## C40 WAl2
r2SCAN meta-GGA results
volume: 15 Å³ per atom

## ScIn2AlO6 (Cm, monoclinic), biaxially strained by -1% in the (010) plane
DFT-LDA results
volume: 11 Å³ per atom